| crystal | space group | system | functional | remark | result |
|---|---|---|---|---|---|
| Bi2Se3O10 | C2/c | Br replacing Se (4-fold site), 1 out of 6 | r2SCAN+rVV10 | - | net spin magnetisation per cell 1 Bohr magnetons; maximum local spin moment 0.086 Bohr magnetons |
| InGa2AlAs4 | Pmm2 | neutral Ga vacancy (site 1 of 2), 32-atom cell | r²SCAN | doubtful | net spin magnetisation per cell 0.000 Bohr magnetons; maximum local spin moment 0.000 Bohr magnetons |
| rutile SnO2 | - | Li replacing Sn, 1 out of 8 | vdW-DF | doubtful | net spin magnetisation per cell 3 Bohr magnetons; maximum local spin moment 0.418 Bohr magnetons |
| Sr2FeNiO6 | Fm-3m | Cu replacing Fe, 1 out of 4 | HSE | doubtful | net spin magnetisation per cell 11.54 Bohr magnetons |
| Rb2CaNiF6 | Fm-3m | neutral Ca-on-Rb antisite defect, supercell of 30 atoms | BEEF-vdW | - | net spin magnetisation per cell 5 Bohr magnetons; maximum local spin moment 1.628 Bohr magnetons |
| Al4TiGeO10 | Amm2 | N replacing O (next to 2 Al and 1 Ti), 1 out of 30 | r²SCAN | - | net spin magnetisation per cell 1 Bohr magnetons; maximum local spin moment 0.609 Bohr magnetons |
| Sr3Sn2O7 | Cmcm | K replacing Sr (5-fold site), 1 out of 12 | GGA-PBEsol | doubtful: the moment doesn't fit the electron count, so bands are partly filled on this k-mesh | net spin magnetisation per cell 0.552 Bohr magnetons; maximum local spin moment 0.059 Bohr magnetons |
| In6Ga2TeSe7 | - | neutral Ga-on-Se antisite defect (site 4 of 7) in a sheet, supercell of 32 atoms | r²SCAN | doubtful | net spin magnetisation per cell 0.333 Bohr magnetons; maximum local spin moment 0.057 Bohr magnetons |
| RbSn2Cl5 | Fmmm | Au substituting for Sn, 1 in 8 | r2SCAN-L | - | net spin magnetisation per cell 1.001 Bohr magnetons; maximum local spin moment 0.217 Bohr magnetons |
| Y2LuAlO6 | R-3 | Hf replacing Y, 1 out of 8 | r²SCAN | - | net spin magnetisation per cell 1 Bohr magnetons; maximum local spin moment 0.153 Bohr magnetons |
| Zn2In2S5 | - | neutral Zn vacancy (site 1 of 2) in a sheet, supercell of 36 atoms | r²SCAN | doubtful | net spin magnetisation per cell 0.222 Bohr magnetons; maximum local spin moment 0.490 Bohr magnetons |
| Fr3TeSe | P3 | Cl replacing Se, 1 out of 6 | r²SCAN | doubtful | net spin magnetisation per cell 1 Bohr magnetons; maximum local spin moment 0.187 Bohr magnetons |